Calculated properties

[r2SCAN+rVV10] BiScGeTe4 in Cm: enthalpy of formation = -0.60 eV/atom
[r2SCAN] Li6CaThN4 in P2/m: enthalpy of formation = -0.80 eV/atom
[r2SCAN] Heusler TmCu2In: enthalpy of formation = -0.38 eV/atom
[r2SCAN] TaPt5Si in P4/nmm: enthalpy of formation = -0.77 eV/atom